Simulation summary

Within PET-OMAD-S (machine-learned potential), the Bi(Nb) defect in ordered ZrTa0.5Nb0.5N2 in Pmm2, #25 (1 in 4) is found to have an energy of substitution of 6.2 eV.
Within PET-OMat-S (machine-learned potential), HfGe2 in Cmcm, #63 is found to have an E_f of -0.5 eV/atom.
Within PBE+D3(BJ), the Al2NP(11-20) surface in P3m1, #156 (5.2 Å film) (remark: doubtful: it includes the strain energy of another functional's geometry) is found to have a surface energy per unit area of 1.0 J m⁻².
the AuRbBr3(0 1 0) surface in C2/m, #12 (7.5 Å film) was studied in GGA-PBE, where its VBM depth below vacuum equals 6.5 eV.
A sheet of Ge2SiP3 in Cm (2 layers) was studied in PBE+D3(BJ), where its EA equals 4.1 eV.
Within GGA-PBE, the Au4N3F3(1 0 0) surface in C2, #5 (13.4 Å film) is found to have a VBM depth below vacuum of 5.8 eV.
Within MACE-MPA-0 (machine-learned potential), Pt5Pd2NiSi8 in Pm is found to have an incompressibility of 171 GPa.
The Li(i)^× defect in 3R graphite (C) (under -0.75% of biaxial strain in the (0001) plane, 32-atom cell, from the pure elements) was studied in GGA-PBE (remark: doubtful: it includes the strain energy of another functional's geometry), where its E_f equals 0.3 eV.
β-Si3N4 in P63/m was studied in r²SCAN+D4, where its calculated smallest direct gap equals 5.226 eV. Measurements on Si3N4 (γ, spinel, Fd-3m) find a band gap of 5.05 eV (direct).
Within GGA-PBEsol, ordered Hf0.25Zr0.25Ti0.5Ge0.5Si1.5 in C2, #5 is found to have an electronic DOS in a window of about ±0.4 eV centered on the Fermi energy of 0.354 states/eV per atom and a mixing energy relative to HfTiGeSi3 and ZrTiGeSi3 in the C2 structure of 0.038 meV atom⁻¹.
Within GGA-PBE, ordered In0.5Al1.5NP in Pm, #6 is found to have an E_f of -0.5 eV/atom.
Within MACE-MPA-0 (machine-learned potential), Pt5PdFeMn in Amm2, #38 is found to have an E_f of -0.3 eV/atom.
Within GGA-PBEsol, the Sn2Pb2Pd(1 0 0) surface in P2/c, #13 (18.1 Å film) is found to have a work function of 3.9 eV.
Within GGA-PBE, ordered Hf0.5Ti0.5Si2 in C2/m, #12 is found to have a unit cell dimension a of 14.10 Å, a b of 3.619 Å, a unit cell dimension c of 7.247 Å, a ρ_calc of 6.084 g/cm³, an average nearest-neighbor distance of 2.525 Å and a β (conventional cell) of 90.08 deg.
B2PN in P-4m2, #115 was studied in HSE, where its calculated max. energy gap near EF equals 1.388 eV and its calculated occupied-unoccupied gap equals 1.388 eV.
Within rev-vdW-DF2, a two-dimensional crystal of WNbS2Te2 in Cm, #8 (1 layer) (remark: doubtful) is found to have a work function of 5.0 eV.